First-principles data

AlN(0001) surface with 3/4 of the topmost Al atoms terminated by NH<sub>2</sub> and the remaining 1/4 by NH<sub>3</sub>, Al atom (bonded to O and 2 C, and to N of the surface) of intact adsorbed AlMe2(OiPr), coverage 1.00 per nm² by r²SCAN ΔSCF on r²SCAN+rVV10 geometries (remark: its lab check passed, but had no case like this; the slab has an unscreened polarization field) => Al 2p3/2 XPS shift due to final-state effects, measured from the substrate's own peak 0.51 eV